Within GGA-PBEsol, CaNiAgSi2 (space group I-4m2) is found to have a bulk modulus of 105 GPa.
Within AM05, monoclinic CsKSb$_{2}$O$_{4}$ (space group C2, No. 5) (remark: doubtful: it relaxed to a cell whose proportions differ from the given one's by over 8%) is found to have a mean electron effective mass of 0.77 m_e.